Crystal; Symmetry; Case; Functional; Result
Sr4BiSbBr2; P2_1/m; superlattice with a 2 + 2 repeat; mBEEF; directional harmonic mean hole mass ⟨1/mh*⟩⁻¹ 0.607 m_e
PtGeSe; P213; -; GLLB-SC; electron effective mass 0.24 m_e
Fe3Ni; C2/m; -; DFT (PBEsol); net magnetic moment μ 1.83 μB per atom
ZrTa2MoS8; Cm; -; rev-vdW-DF2; enthalpy of formation -1.19 eV atom⁻¹